Computed values

At the DFT-r2SCAN level, BiScTeO6 (P-31c) shows a density of 6.53 g/cm³, an energy above competing phases of 18 meV/atom and a cohesive energy of 4.80 eV/atom. At the DFT-r2SCAN level, AuInS2 (I-42d) shows a density of 6.46 g/cm³, an energy above competing phases of 145 meV/atom, a cohesive energy of 3.32 eV/atom and a states at Fermi level of 0.01 per eV per atom. According to r²SCAN+U, BiMnVO5 (P-1) has a density of 5.80 g/cm³ and an energy above competing phases of -20 meV/atom. At the r²SCAN+rVV10 level, InGeS (R-3m) shows a density of 4.81 g/cm³, an energy above competing phases of 22 meV/atom and a cohesive energy of 3.72 eV/atom.